zinc-blende ZnSe, P(i) diffusion, -1 charge state
functional: HSE06
migration barrier (in all three dimensions): 0.79 eV

ordered In0.75Al0.25As (P-43m, cubic), arsenic on the aluminum site (As(Al))
functional: DD-RSH-CAM
transition level above valence band (+2/+1): 0.56 eV
transition level below conduction band (+2/+1): 0.59 eV
transition level above valence band (+1/0): 0.89 eV
transition level below conduction band (+1/0): 0.26 eV

magnesium ferrite (Cmcm, orthorhombic), (100) surface, outermost layer MgFe2O4, subsurface MgFe2O4
functional: r2SCAN+U
surface energy: 1.8 J/m²

C16H12N2O8 (P-1, triclinic), fluorine replacing oxygen (F(O)), 2i position, fractional coordinates 0.31, 0.17, 0.72
functional: HSE06
transition level above valence band (+1/0): 0.77 eV
transition level below conduction band (+1/0): 2.47 eV
transition level above valence band (0/-1): 3.14 eV
transition level below conduction band (0/-1): 0.10 eV

Rb2PtC2 (P-3m1), (11-20) surface, ending in Rb2PtC2 over Rb2PtC2, from the bulk band edges
functional: r²SCAN
electron affinity: 1.3 eV

diamond-cubic silicon, Ni(i) diffusion, neutral
functional: r²SCAN
migration barrier (in all three dimensions): 0.12 eV

BiSrO3 (P21/c, monoclinic), (010) surface, outermost layer O, subsurface O and SrO, from the bulk band edges
functional: HSE06
electron affinity: 4.0 eV

MgBa2As2 (Cmc21, orthorhombic), selenium replacing arsenic (Se(As)), site 4a: 0 0.44 0.8
functional: HSE06
transition level above valence band (+1/0): 1.44 eV
transition level below conduction band (+1/0): 0.02 eV

Ag2PtBr8 (C2/m)
functional: r2SCAN+rVV10
volume: 31 Å³ per atom

V3Ga2MgO8 (C2/m, monoclinic), (001) surface, outermost layer Mg, subsurface Ga, from the bulk band edges
functional: HSE06
electron affinity: 2.8 eV

ordered Hf0.875Zr0.125O2 (P1, triclinic), missing zirconium atom (v(Zr))
functional: r2SCAN with HSE06 band edges
transition level above valence band (+1/0): 1.03 eV
transition level below conduction band (+1/0): 4.87 eV
transition level above valence band (0/-1): 1.58 eV
transition level below conduction band (0/-1): 4.32 eV
transition level above valence band (-1/-3): 1.66 eV
transition level below conduction band (-1/-3): 4.25 eV

BiGaPt2Zr2 (I-42d, tetragonal), (001) surface, outermost layer Zr2GaBi, subsurface 2 Pt, from the bulk band edges
functional: r²SCAN
electron affinity: 3.2 eV